First-principles data

According to DFT-r2SCAN, AgCuInGaTe4 (I-4, no. 82) has a total magnetic moment per atom of 0.00 μB per atom.